DFT results

Q: What does LC-ωPBE-D3(BJ)/SMD//B3LYP-D4 give for Ga-P bond breaking by HF(aq) in GaP modeled as a Ga(OH)$_2$(H$_2$O)-PH$_2$ cluster (3 added explicit waters, c(etchant) = 1 mol/L, via initial addition of the new group to the metal) (remark: this method missed its lab check; the metal has fewer neighbors than in many solids, so may react far more easily than its film; the metal may hold too few waters; ωB97M-V's barriers on metals are below measured ones)?
A: The effective activation Gibbs energy at 25 °C (maximum rise above the lowest preceding minimum, reactants included) is 62.8 kJ mol⁻¹ and the per-bond log10 TST rate (rate in s⁻¹) for 1 M etchant at T = 25 °C is 1.8.

Task: estimate the ωB97M-V/SMD//B3LYP-D4 result for the aqueous cleavage of the Si-N bond of Si(NHSiH3)2(OH)-NHSiH3 (a cluster model of silicon nitride) by water (3 further explicit waters, in pure water, an alternative to the lowest path found, associative path) (remark: this method missed its lab check; ωB97M-V's Si-N barriers are far below those from measured etch rates).
Answer: effective activation Gibbs energy at 25 °C (maximum rise above the lowest preceding minimum, reactants included) 108.0 kJ mol⁻¹

Q: What does ωB97M-V/C-PCM//B3LYP-D4 give for hydrolysis of the Ge–Ge bond in the SiGe cluster model Ge(GeH$_3$)(SiH$_3$)(OH)-GeH$_3$ in aqueous solution (in pure water, 3 extra waters treated explicitly, direct reaction without adduct formation, not the most favorable pathway found) (remark: this method missed its lab check; rough, as a constrained structure stands in for a saddle; ωB97M-V's barriers for Ge and SiGe are far above those from measured etch rates)?
A: The effective activation Gibbs energy at 25 °C (maximum rise above the lowest preceding minimum, reactants included) is 156.4 kJ mol⁻¹.

Task: estimate the PBE0-D3(BJ)/SMD//B3LYP-D4 result for the Si wet-etch reaction in which two HF molecules cleave the Si-Si bond of the model cluster Si(SiH$_3$)(OH)$_2$-SiH$_3$ in water (associative route in 1 M pre-associated etchant with 3 extra explicit solvent waters) (remark: this method missed its lab check).
Answer: effective activation Gibbs energy at 25 °C (maximum rise above the lowest preceding minimum, reactants included) 77.4 kJ mol⁻¹ and log10 of the per-bond transition state theory rate in s⁻¹ at 25 °C with 1 M preformed etchant complex -0.8

Task: estimate the ωB97M-V/C-PCM//B3LYP-D4 result for F⁻-induced Si–N bond scission in Si(OH)$_3$-NHSiH$_3$ (a cluster representing silicon nitride) in water (associative pathway, 3 additional explicit waters, etchant concentration 1 mol/L) (remark: this method missed its lab check; ωB97M-V's Si-N barriers are far below those from measured etch rates).
Answer: effective activation Gibbs energy at 25 °C (maximum rise above the lowest preceding minimum, reactants included) 61.1 kJ mol⁻¹ and per-bond log10 TST rate (rate in s⁻¹) for 1 M etchant at T = 25 °C 2.1

Q: What does PBE0-D3(BJ)/SMD//B3LYP-D4 give for the aqueous oxidation of the Ge-Ge bond of GeH(SiH3)2-GeH3 (a cluster model of SiGe) by HO2⁻ (+3 explicit H2O, 1 M etchant, 1-step oxidation, alternative to the lowest route found) (remark: this method missed its lab check; ωB97M-V's barriers for Ge and SiGe are far above those from measured etch rates)?
A: The effective activation Gibbs energy at 25 °C (maximum rise above the lowest preceding minimum, reactants included) is 105.5 kJ mol⁻¹.

Task: estimate the ωB97M-V/C-PCM//B3LYP-D4 result for Si–O bond cleavage in Si(OH)F$_2$-OSiH$_3$ (SiO$_2$ cluster model) by HF$_2$⁻ and NH$_4$⁺ in aqueous solution (associative route in 1 M pre-associated etchant with 3 extra explicit solvent waters) (remark: this method missed its lab check).
Answer: effective activation Gibbs energy at 25 °C (maximum rise above the lowest preceding minimum, reactants included) 42.0 kJ mol⁻¹ and log10 of the per-bond transition state theory rate in s⁻¹ at 25 °C with 1 M preformed etchant complex 5.4

Q: What does ωB97M-V/C-PCM//B3LYP-D4 give for the rupture of the Zr–N linkage of ZrF$_3$-NHZr(OH)$_3$, a molecular model of the oxidised zirconium nitride surface, by the F⁻ anion in aqueous medium (3 added explicit waters, c(etchant) = 1 mol/L, via initial addition of the new group to the metal) (remark: this method missed its lab check; the metal has fewer neighbors than in many solids, so may react far more easily than its film; the metal may hold too few waters; ωB97M-V's barriers on metals are below measured ones; forms with a further bridge, which can be much lower, were left out)?
A: The effective activation Gibbs energy at 25 °C (maximum rise above the lowest preceding minimum, reactants included) is 103.8 kJ mol⁻¹ and the per-bond log10 TST rate (rate in s⁻¹) for 1 M etchant at T = 25 °C is -5.4.

Q: What does ωB97M-V/C-PCM//B3LYP-D4 give for germanium Ge-Ge bond oxidation (aqueous, oxidizer H$_2$O$_2$, cluster model GeH$_2$F-GeH$_3$) (+3 explicit H2O, 1 M etchant, 1-step oxidation, alternative to the lowest route found) (remark: this method missed its lab check; ωB97M-V's barriers for Ge and SiGe are far above those from measured etch rates)?
A: The effective activation Gibbs energy at 25 °C (maximum rise above the lowest preceding minimum, reactants included) is 138.1 kJ mol⁻¹.

Q: What does LC-ωPBE-D3(BJ)/SMD//B3LYP-D4 give for Si-O bond breaking by H$_3$PO$_4$(aq) in SiO$_2$ modeled as a SiF$_3$-OSiH$_3$ cluster (associative alternative to the lowest reaction path identified, at 1 M etchant with 3 more explicit waters) (remark: this method missed its lab check; rough, as a constrained structure stands in for a saddle)?
A: The effective activation Gibbs energy at 25 °C (maximum rise above the lowest preceding minimum, reactants included) is 50.6 kJ mol⁻¹.

Q: What does ωB97M-V/C-PCM//B3LYP-D4 give for the aqueous cleavage of the Si-C bond of SiF-CH2 at a corner of the cage Si4(CH2)6, whose other corners bear H (a cluster model of SiC) by water (pure water, 3 explicit water molecules added, associative alternative to the lowest pathway identified) (remark: this method missed its lab check)?
A: The effective activation Gibbs energy at 25 °C (maximum rise above the lowest preceding minimum, reactants included) is 201.4 kJ mol⁻¹.

Task: estimate the LC-ωPBE-D3(BJ)/SMD//B3LYP-D4 result for cleavage of the Si–O bond in Si(CH$_3$)(OH)$_2$-OSi(OH)$_3$, a molecular model of low-k organosilicate glass, by the F⁻ ion in water (associative pathway, 3 additional explicit waters, etchant concentration 1 mol/L) (remark: this method missed its lab check).
Answer: effective activation Gibbs energy at 25 °C (maximum rise above the lowest preceding minimum, reactants included) 70.6 kJ mol⁻¹ and per-bond log10 TST rate (rate in s⁻¹) for 1 M etchant at T = 25 °C 0.4

Q: What does ωB97M-V/SMD//B3LYP-D4 give for the aqueous cleavage of the Si-Si bond of Si(BH3⁻)(SiH3)(OH)-SiH3 (a cluster model of silicon with boron) by F⁻ (1 M etchant, +3 explicit H2O, direct reaction, no adduct formed) (remark: this method missed its lab check; continuum solvation is poor at so high a charge)?
A: The effective activation Gibbs energy at 25 °C (maximum rise above the lowest preceding minimum, reactants included) is 78.4 kJ mol⁻¹, the per-bond log10 TST rate (rate in s⁻¹) for 1 M etchant at T = 25 °C is -0.9 and the common logarithm of the per-bond second-order rate constant k$_2$ in L mol⁻¹ s⁻¹ (Eyring theory, 25 °C, infinite dilution) is -0.9.

Task: estimate the PBE0-D3(BJ)/SMD//B3LYP-D4 result for the aqueous cleavage of the Si-Si bond of SiH2(OH)-SiH2BH3⁻ (a cluster model of boron-doped silicon) by water (pure water, 3 explicit water molecules added, associative alternative to the lowest pathway identified) (remark: this method missed its lab check).
Answer: effective activation Gibbs energy at 25 °C (maximum rise above the lowest preceding minimum, reactants included) 167.9 kJ mol⁻¹

Task: estimate the ωB97M-V/C-PCM//B3LYP-D4 result for aqueous hydrolysis of the silicon–nitrogen bond by H2O in silicon nitride modeled as the SiF$_3$-NH$_2$ cluster (associative reaction in pure water with 3 more waters included explicitly) (remark: this method missed its lab check; ωB97M-V's Si-N barriers are far below those from measured etch rates).
Answer: Gibbs free energy barrier at 25 °C (largest rise from the reactants or any preceding minimum, including off-path minima) 34.7 kJ mol⁻¹ and log10 of the reaction rate per bond in 1/s from the Eyring equation for pure water at 25 °C 6.7

Q: What does ωB97M-V/C-PCM//B3LYP-D4 give for cleavage of the Si–O bond by the oxygen atom of NH$_2$OH in a Si(OH)F$_2$-OSiH$_3$ cluster representing SiO$_2$ in water (associative alternative to the lowest reaction path identified, at 1 M etchant with 3 more explicit waters) (remark: this method missed its lab check)?
A: The effective activation Gibbs energy at 25 °C (maximum rise above the lowest preceding minimum, reactants included) is 73.4 kJ mol⁻¹.

Q: What does LC-ωPBE-D3(BJ)/SMD//B3LYP-D4 give for the aqueous cleavage of the Si-O bond of Si(OSi(OH)3)(OH)2-OSi(OH)3 (a cluster model of SiO2) by HF with H3O⁺ (3 additional explicit water molecules, 1 M preassociated etchant, alternative associative pathway, not the lowest path found) (remark: this method missed its lab check)?
A: The effective activation Gibbs energy at 25 °C (maximum rise above the lowest preceding minimum, reactants included) is 59.9 kJ mol⁻¹.

Q: What does ωB97M-V/C-PCM//B3LYP-D4 give for F⁻-mediated splitting of Si(OSiH$_3$)$_2$(OH)-OH (SiO$_2$ model cluster) at its Si–O bond under aqueous conditions (associative alternative to the lowest reaction path identified, at 1 M etchant with 3 more explicit waters) (remark: this method missed its lab check)?
A: The effective activation Gibbs energy at 25 °C (maximum rise above the lowest preceding minimum, reactants included) is 81.7 kJ mol⁻¹.

Task: estimate the PBE0-D3(BJ)/SMD//B3LYP-D4 result for aqueous-phase Si–Si bond scission by water (aided by H$_3$PO$_4$) in the Si(SiH$_3$)F$_2$-SiH$_3$ cluster model of Si (associative pathway, 3 additional explicit waters, etchant concentration 1 mol/L) (remark: this method missed its lab check).
Answer: effective activation Gibbs energy at 25 °C (maximum rise above the lowest preceding minimum, reactants included) 84.8 kJ mol⁻¹ and per-bond log10 TST rate (rate in s⁻¹) for 1 M etchant at T = 25 °C -2.1

Q: What does ωB97M-V/C-PCM//B3LYP-D4 give for the aqueous cleavage of the Si-Si bond of Si(OH)-Si at a corner of a ten-atom cage cut from silicon and capped with H, as on a (111) face (a cluster model of silicon) by water (in pure water, 3 extra waters treated explicitly, direct reaction without adduct formation, not the most favorable pathway found) (remark: this method missed its lab check)?
A: The effective activation Gibbs energy at 25 °C (maximum rise above the lowest preceding minimum, reactants included) is 113.6 kJ mol⁻¹.

Q: What does PBE0-D3(BJ)/SMD//B3LYP-D4 give for the aqueous cleavage of the Ge-Ge bond of GeH(GeH3)2-GeH3 (a cluster model of germanium) by water (3 further explicit waters, in pure water, direct path with no adduct) (remark: this method missed its lab check; rough, as its top isn't a saddle; ωB97M-V's barriers for Ge and SiGe are far above those from measured etch rates)?
A: The effective activation Gibbs energy at 25 °C (maximum rise above the lowest preceding minimum, reactants included) is 179.8 kJ mol⁻¹ and the log10 of the reaction rate per bond in 1/s from the Eyring equation for pure water at 25 °C is -18.7.

Q: What does PBE0-D3(BJ)/SMD//B3LYP-D4 give for Ge-Sn bond breaking by HF(aq) in GeSn modeled as a GeH$_3$-SnH$_3$ cluster (with 3 extra explicit water molecules and 1 M etchant, via a direct route with no adduct, other than the lowest route identified) (remark: this method missed its lab check; rough, as a constrained structure stands in for a saddle)?
A: The effective activation Gibbs energy at 25 °C (maximum rise above the lowest preceding minimum, reactants included) is 148.0 kJ mol⁻¹.

Task: estimate the LC-ωPBE-D3(BJ)/SMD//B3LYP-D4 result for the H$_3$PO$_4$-promoted aqueous-phase hydrolysis of the Si-N linkage in the Si(NH$_2$)$_3$-NHCH$_3$ cluster representing SiCN (associative alternative to the lowest reaction path identified, at 1 M etchant with 3 more explicit waters) (remark: this method missed its lab check; ωB97M-V's Si-N barriers are far below those from measured etch rates).
Answer: effective activation Gibbs energy at 25 °C (maximum rise above the lowest preceding minimum, reactants included) 54.6 kJ mol⁻¹

Q: What does ωB97M-V/C-PCM//B3LYP-D4 give for the aqueous oxidation of the Si-Si bond of SiH2(OH)-SiF3 (a cluster model of silicon) by HO2⁻ (3 further explicit waters, etchant at 1 mol/L, an alternative to the lowest path found, multistep oxidation) (remark: this method missed its lab check)?
A: The effective activation Gibbs energy at 25 °C (maximum rise above the lowest preceding minimum, reactants included) is 37.8 kJ mol⁻¹.